DFT results

DFT (LDA) run on AlLa4Sn3 [Pmm2], Ge atom occupying an Al lattice site (Ge(Al)), on 1 of 4 sublattice sites finished: D(E) averaged from about 0.4 eV below to about 0.4 eV above E_F = 0.811 states/eV per atom
BEEF-vdW run on BaCaZn2Ga2 [P-3m1], Tl substituting for Ga, 1 in 8 (remark: doubtful: it includes the strain energy of another functional's geometry) finished: substitutional energy = 0.5 eV
DFT-PBEsol run on AlCo2GaIr2Ti2 [P-4m2] finished: lattice parameter a = 4.205 Å, cell length c = 5.970 Å
DFT-HSE06 run on (001)-oriented Ba2SeTe surface [Pmmn], 9.6 Å thick film finished: calculated E_g^dir = 2.447 eV
DFT-HSE06 run on In2Ga2N3As [R3m], Zn substituting for In (4-fold site), 1 in 8 finished: D(E) averaged from about 0.4 eV below to about 0.4 eV above E_F = 0.051 states/eV per atom
r2SCAN+D3(BJ) run on H2INa [P21/m], Te atom occupying an I lattice site (Te(I)), on 1 of 8 sublattice sites finished: net magnetic moment of the simulation cell (spin only) = 1 μ_B, maximum local spin moment = 0.450 μ_B
DFT-PBEsol run on ScGa3Al2N6 [R3], neutral Al vacancy (site 1 of 2), 48-atom cell finished: calculated maximum gap around the Fermi energy = 1.916 eV, calculated gap between the highest occupied and lowest unoccupied levels = 0.240 eV
r2SCAN+D3(BJ)+SOC run on (110)-oriented CuIr2Sc3 surface [P4/mmm], 4.4 Å thick film finished: calculated VBM–CBM gap = 0.0 eV
DFT-HSE06 run on Si2Zr [C2/c], Pt atom occupying a Si lattice site (Pt(Si)) (next to 4 Si and 4 Zr), on 1 of 20 sublattice sites finished: D(E) averaged from about 0.4 eV below to about 0.4 eV above E_F = 0.217 states/eV per atom
DFT-r2SCAN run on AuCa2NPt [P4/mmm], neutral N vacancy defect (Vac(N)), cell size N_atoms = 30 finished: D(E) averaged from about 0.4 eV below to about 0.4 eV above E_F = 0.408 states/eV per atom
DFT-r2SCAN run on Rb2KCoH6 [Fm-3m] finished: lattice parameter a = 8.359 Å
DFT-HSE06 run on InNbV4 [F-43m], neutral vanadium-on-Nb antisite, 24-atom simulation cell, with respect to the elemental phases (remark: doubtful: it includes the strain energy of another functional's geometry) finished: E_f = 0.8 eV
DFT-r2SCAN run on (10-11)-oriented BaSi2 surface [P6/mmm], 8.7 Å thick film finished: work function Φ = 3.0 eV
PET-OMat-S (machine-learned potential) run on (100)-oriented MoNNb surface [P4/nmm], 9.2 Å thick film finished: surface energy = 2.6 J m-2
r2SCAN+D3(BJ)-ATM run on (001)-oriented CuO8P2Sr2 surface [C2/m], 12.6 Å thick film (remark: not the ground state) finished: magnetization M = 0.1 μ_B/atom
PBEsol+U run on dittmarite-type CoH2KO5P, neutral P-on-Co antisite (P(Co)), cell size N_atoms = 40 finished: net magnetic moment of the simulation cell (spin only) = 8 μ_B, maximum local spin moment = 2.570 μ_B
DFT-PBEsol run on Al2PdPt8 [P-1] finished: D(E) averaged from about 0.4 eV below to about 0.4 eV above E_F = 0.724 states/eV per atom
DFT-r2SCAN run on (100)-oriented BiCa2Pd2 surface [C2/c], 9.7 Å thick film finished: surface energy = 0.8 J m-2
DFT-HSE06 run on (101)-oriented NiRu2Y3 surface [P4/mmm], 9.6 Å thick film finished: work function Φ = 3.1 eV
PET-MAD-S 1.6+D3(BJ) (machine-learned potential) run on MgTe [P42/mnm] (remark: doubtful: the cell is unstable against strain in DFT) finished: modulus of rigidity (Hill average) = 7.50 GPa, E_Hill = 20.94 GPa, c11 = 35.82 GPa, c12 = 31.00 GPa, c13 = 29.37 GPa, c33 = 59.74 GPa
DFT-r2SCAN run on (110)-oriented CdSe5Sn4 surface [I4/mmm], 11.8 Å thick film finished: ionization potential (IP) = 4.2 eV
HISS run on (100)-oriented Al2Ga2Mn3 surface [C2/m], 12.1 Å thick film finished: magnetization M = 1.6 μ_B/atom
rVV10 run on SnTe8TiZr2 [P2/m], free-standing 2D crystal, number of layers: 1 finished: heat of formation = -0.5 eV atom⁻¹
DFT-PBEsol run on (100)-oriented Ag7Cu surface [Cmmm], 11.7 Å thick film finished: work function Φ = 4.3 eV